Calculations on monoclinic KRbLaYTe$_{4}$ in P2/m with DFT-HSE06 (remark: doubtful: it includes the strain energy of another functional's geometry) yield an energy of mixing ΔE$_{mix}$ (reference states: Rb$_{2}$LaYTe$_{4}$ and K$_{2}$LaYTe$_{4}$, both in space group P2/m) of 6.275 meV/atom.